Calculated properties

crystal; system; theory; remark; average length of the stretching bonds [Å]
low-cristobalite SiO2(101) (single-silanol coverage: 4.9 nm⁻²); band of the O-H stretch of OH bonded to Si and Sn (one mode per cell) at the reacting site before the step Sn-O-H* + HfCl4 → Sn-O-HfCl3* + HCl (earlier: SnCl4 binds at O-H and loses Cl as HCl, then H2O replaces the grafted group's Cl with OH, releasing HCl (three times)), simulation cell of 1.6 nm²; rev-vdW-DF2; -; 0.979
β-Si3N4(0001) surface terminated with 6.0 NH2 and 6.0 NH per nm²; band of the antisymmetric N-H stretch of weakly hydrogen-bonded NH2 bonded to Si (2 modes per cell) at the reacting site after the step N-H* + SiPh(OMe)3 → N-SiPh(OMe)2* + MeOH, simulation cell of 1.5 nm²; rev-vdW-DF2; the product may have lower forms; 1.021